Crystal & Space group & System & Theory & Electronic density of states near the Fermi level (within about 0.2 eV) [states/eV per atom] & Spin polarization around the Fermi energy [%] & Highest spin magnetic moment among all atomic sites [Bohr magnetons] \\
\hline
rhombohedral Cl$_6$Li$_2$Os & R$\bar{3}$, rhombohedral & two-dimensional structure, 1 ML & TM & 0.649 & -100 & 1.479 \\
tetragonal CaFeGe$_2$Mn & I$\bar{4}$m2, tetragonal & - & r²SCAN & 0.425 & -1.81 & 2.854 \\